Ca2LaMg5 (space group I4/mmm)
functional: r2SCAN meta-GGA
ΔH_f: -0.08 eV/atom

BaSbO2F (space group Cmcm)
functional: r2SCAN meta-GGA
Sb quadrupolar coupling magnitude: 455 MHz
max. NQR freq. (Sb): 135 MHz
main component V_zz of the EFG tensor at O: 6.88 ×10²¹ V/m²
η_Q(O): 0.60
O quadrupolar coupling magnitude: 4.26 MHz
max. NQR freq. (O): 1.20 MHz

Zr2IrGa3 (space group P63/mmc)
functional: r2SCAN meta-GGA
absolute value of the spin moment μ_S at the Zr site (SOC included): 0.40 Bohr magnetons
absolute value of the spin moment μ_S at the Ir site (SOC included): 0.22 Bohr magnetons
net spin moment with SOC: 1.44 μB per formula unit

YCu3O2(SeO3)2Cl (space group Pmmn)
functional: HSE06 hybrid DFT
magnitude of the largest Cu magnetic moment within atomic spheres: 0.74 Bohr magnetons
magnitude of the largest O magnetic moment within atomic spheres: 0.20 Bohr magnetons

LaZnGe (space group P63/mmc)
functional: r2SCAN meta-GGA
CIE L*: 74
a* (CIELAB colour): 5
b* value: 2
CIELAB chroma C*: 5

C9H9ClO (space group Fdd2)
functional: r2SCAN+rVV10
Cl quadrupolar coupling magnitude: 68.0 MHz
max. NQR freq. (Cl): 34.1 MHz

Nb6NiCu (space group I4/mmm)
functional: r2SCAN meta-GGA
cell volume per atom: 16.3 Å³ per atom

Pd15GaBi4 (space group P4/mmm)
functional: r2SCAN meta-GGA
ΔH_f: -0.27 eV/atom

K4Mg2PbSn (space group Amm2)
functional: r2SCAN meta-GGA
main component V_zz of the EFG tensor at Mg: -3.84 ×10²¹ V/m²
η_Q(Mg): 0.07
Mg quadrupolar coupling magnitude: 18.5 MHz
max. NQR freq. (Mg): 5.54 MHz
main component V_zz of the EFG tensor at Pb: 8.50 ×10²¹ V/m²
η_Q(Pb): 0.21

La6Ge3TeSe2 (space group C2/m)
functional: r2SCAN+rVV10
cell volume per atom: 30.7 Å³ per atom

Ta9O21(AsO4) (space group I-4)
functional: r2SCAN meta-GGA
Ta 5d PDOS per atom integrated over occupied states: 2.3
band center ε_5d − E_VBM of occupied Ta states: -3.76 eV
As 4s PDOS per atom integrated over occupied states: 0.5
band center ε_4s − E_VBM of occupied As states: -8.73 eV
As 4p PDOS per atom integrated over occupied states: 1.1
band center ε_4p − E_VBM of occupied As states: -4.98 eV

GdNi2Ga3 (space group P6/mmm)
functional: r2SCAN meta-GGA
absorption cross section per unit volume of a small sphere in water from 400 to 700 nm: 16 μm²/μm³
absorption cross section per unit volume of a small sphere in water from 700 to 1350 nm: 8.2 μm²/μm³

ScHfZrCu (space group P4mm)
functional: r2SCAN meta-GGA
compression modulus: 89 GPa

Mg3Ga12Sn (space group P4/mmm)
functional: r2SCAN meta-GGA
hyperbolic bandwidth: 0.00 eV
mean imaginary dielectric constant ε₂ due to interband transitions at wavelengths of 800 to 2500 nm: 107

TaNi9Ge2 (space group P4/mmm)
functional: r2SCAN meta-GGA
Ta 5d PDOS per atom integrated over occupied states: 4.1
E_F-referenced center of mass of the occupied Ta 5d partial DOS: -4.01 eV
Ni 3d PDOS per atom integrated over occupied states: 8.9
E_F-referenced center of mass of the occupied Ni 3d partial DOS: -2.38 eV
Ge 4s PDOS per atom integrated over occupied states: 1.5
E_F-referenced center of mass of the occupied Ge 4s partial DOS: -10.11 eV

NaMg2NpO6 (space group R3)
functional: r2SCAN meta-GGA
Np–O nearest-neighbor distance: 2.00 Å
Mg–O nearest-neighbor distance: 2.04 Å
Na–O nearest-neighbor distance: 2.27 Å